Q: What does r²SCAN+rVV10//rev-vdW-DF2 give for the reaction CHOH* → CH* + OH* on Ir(111) precovered with 7.8 CH per nm² (surface cell area 1.03 nm²) (remark: the same calculation in rev-vdW-DF2 missed its lab check on clean surfaces' barriers)?
A: The barrier height from the adsorbed reactant to the transition state is 0.68 eV, the reverse activation energy relative to the separately adsorbed products is 0.78 eV and the ETS(covered) − ETS(clean), both relative to the gas phase is 0.48 eV.

Task: estimate the DFT (r2SCAN) result for an O atom (bonded to 2 Ga and 2 Zn; to 2 Ga and 1 Zn without the defect; 2.49 Å from the defect) at an O vacancy (charge 0; the missing O was bonded to 2 Ga and 2 Zn; nearest metals Ga at 1.4 Å, Ga at 1.6 Å, Zn at 2.1 Å, Zn at 2.6 Å and Ga at 3.4 Å) in a-GaZnO (Ga:Zn = 2:1) (remark: not checked against measurements; a learned potential made the glass; with the core hole its sign may differ).
Answer: initial-state chemical shift of the O 1s binding energy from its mean in the defect-free film 0.44 eV and initial-state O 1s core-level binding energy shift relative to the same atom in the defect-free structure 0.28 eV

Task: estimate the r²SCAN+rVV10 result for a 2-ML-thick Nb film grown pseudomorphically on Ta(110) (remark: the added element's arrangement is assumed).
Answer: d-band center of surface-layer Nb relative to the Fermi level 0.97 eV

Q: What does HISS give for a vacant Ga site in β-gallium sesquioxide (Ga site, CN = 4 (O), d_avg = 1.84 Å, M = 1 μB (q = 0), 2 μB (q = -1), metastable at q = 0) (remark: one charge is never the lowest (negative U); may be a broken-symmetry spin state; such values missed their lab check)?
A: The PL band width W(0 K) for electron capture by the 0 state is 0.65 eV.

Task: estimate the TASK result for V_O with added S near the a-Al2O3/a-InGaZnO4 interface (in the amorphous InGaZnO4, 0.2 Å away from interface 1) (remark: one site in one model; the same calculation in HSE06 missed its lab check).
Answer: Et − Ev (+2/0), a-InGaZnO4 1.34 eV

Q: What does DFT (r2SCAN) give for an O atom (bonded to 2 Ga and 1 Zn; 3.84 Å from the defect) at interstitial H (charge +1; as a hydroxyl; nearest metals Ga at 2.4 Å, In at 2.6 Å, In at 2.7 Å, In at 3.0 Å and Ga at 3.3 Å) in amorphous multicomponent oxide with In, Ga and Zn cations in a mole ratio of 2:2:1 (remark: not checked against measurements; a learned potential made the glass; includes a lasting rearrangement of the glass; without the cell's charged background, about 0.2 eV higher per unit of positive charge; with the core hole its sign may differ)?
A: The initial-state chemical shift of the O 1s binding energy from its mean in the defect-free film is 0.26 eV and the initial-state O 1s core-level binding energy shift relative to the same atom in the defect-free structure is -0.04 eV.

Task: estimate the r²SCAN molecular dynamics result for one impact of a neutral 56 eV Ar atom on (0001) facet of a graphite crystal (incident along the normal, on a line that passes 0.70 Å from C at the top and 0.72 Å from C at the top, slab at 0 K) (remark: the total energy wasn't well conserved; one trajectory, not a mean).
Answer: maximum recoil energy Er,max of C slab atoms 8.98 eV

Q: What does hybrid DFT (HSE06) give for IGZO (R3m) (ordered approximation, O position with 3 Ga + 1 Zn in the first coordination shell)?
A: The on-site force constant of O along the softest direction is 7.2 eV/Å², the O self-force constant in the principal direction of intermediate stiffness is 18.6 eV/Å² and the maximum principal value of the onsite force-constant tensor Φii of the oxygen atom is 18.6 eV/Å².